At the PBE+D3(BJ) level, trigonal Pt2ZrSe6 (P-3m1) shows a formation energy of -0.70 eV per atom.
According to MACE-MPA-0 (machine-learned potential), Os4CaSb12 skutterudite has a formation energy of -0.12 eV per atom.
At the SevenNet-0 (machine-learned potential) level, trigonal AlInB2N4 (P3m1) shows a formation energy of -0.42 eV per atom.
According to DFT (LDA), hexagonal InScO3 (P63/mmc) has a formation energy of -2.73 eV per atom.
At the DFT-PBE level, Sr3HfZr2O9 (Cmmm) shows a formation energy of -3.32 eV per atom.
At the r2SCAN+rVV10 level, tetragonal Pt3Co2Si10 (I4/mmm) shows a formation energy of -0.43 eV per atom.
At the PBE+U level, LiFeNbO4 (P4322) shows a formation energy of -2.51 eV per atom.
According to PET-OMat-S (machine-learned potential), CuCaAlAs2 (Pmmm) has a formation energy of -0.13 eV per atom.
At the DFT-PBEsol level, monoclinic Ta3Al3N8 (Pm) shows a formation energy of -1.04 eV per atom.
At the DFT (LDA) level, 2H-SiC (P63mc) (started as wurtzite) shows a formation energy of -0.26 eV per atom. In experiments on SiC (phase not stated), the formation enthalpy is -65.3 kJ/mol, or -0.338 eV/atom (298 K, marked uncertain).
According to PET-OMat-S (machine-learned potential), trigonal Hg2Cd4S3Se3 (P3m1) has a formation energy of -0.47 eV per atom.
According to MACE-MPA-0 (machine-learned potential), cubic perovskite lanthanum scandate (Pm-3m) has a formation energy of -3.49 eV per atom.
According to DFT (LDA), hexagonal NbTaC2 (P-6m2) has a formation energy of -0.24 eV per atom.
According to DFT-PBEsol, tetragonal SnSi4C5 (I-4m2) has a formation energy of 0.01 eV per atom.
At the DFT (LDA) level, monoclinic In6Se5S (Cm) (remark: doubtful: it includes the strain energy of another functional's geometry) shows a formation energy of -0.49 eV per atom.
According to MACE-MPA-0 (machine-learned potential), trigonal WHfN2 (P-3m1) has a formation energy of -0.72 eV per atom.
According to DFT-PBE, cubic AgLuRb2I6 (Fm-3m) (remark: doubtful: it includes the strain energy of another functional's geometry) has a formation energy of -1.27 eV per atom.
At the optB88-vdW level, orthorhombic NbTi2LaO7 (Cmcm) (remark: doubtful: it includes the strain energy of another functional's geometry) shows a formation energy of -3.24 eV per atom.
According to DFT-PBEsol, rhombohedral lithium bismuthate (R-3c) (remark: doubtful: it includes the strain energy of another functional's geometry) has a formation energy of -1.24 eV per atom.
At the DFT-PBEsol level, monoclinic Ge9C (Cm) shows a formation energy of 0.21 eV per atom.
At the DFT-PBEsol level, NaCu7O4 (C2/m) shows a formation energy of -0.50 eV per atom.
According to DFT-PBE, tetragonal V2YLaO6 (P4/mmm) has a formation energy of -2.78 eV per atom.
At the DFT-PBEsol level, orthorhombic Sn2CaBaO6 (Pmm2) shows a formation energy of -2.26 eV per atom.
According to SevenNet-l3i5 (machine-learned potential), Nb8C5 (R-3m) has a formation energy of -0.51 eV per atom.
According to DFT-r2SCAN, MgCdTe2 (P-4m2) (remark: doubtful: it includes the strain energy of another functional's geometry) has a formation energy of -0.81 eV per atom.
At the LAK level, monoclinic Sn2WSe6 (C2/m) (remark: doubtful: it includes the strain energy of another functional's geometry) shows a formation energy of -0.22 eV per atom.
At the MACE-MPA-0 (machine-learned potential) level, monoclinic SnP2 (P21/m) (remark: doubtful: it includes the strain energy of another functional's geometry) shows a formation energy of 0.14 eV per atom.
At the DFT-PBEsol level, a free-standing 2D crystal of HfSSe shows a formation energy of -1.45 eV per atom.
At the DFT-PBEsol level, SnS2 (Fd-3m) shows a formation energy of -0.43 eV per atom. As measured, SnS2 (P-3m1) has a formation enthalpy of -153.6 kJ/mol (298 K).
At the WC level, trigonal GeSi5 (P3m1) shows a formation energy of 0.01 eV per atom.
According to DFT-PBEsol, tetragonal palladium dioxide (I41/amd) has a formation energy of -0.22 eV per atom.
At the PET-OMat-S (machine-learned potential) level, tetragonal Hg4RbAs3 (P4/mmm) (remark: doubtful: it relaxed to a cell whose proportions differ from the given one's by over 8%) shows a formation energy of -0.01 eV per atom.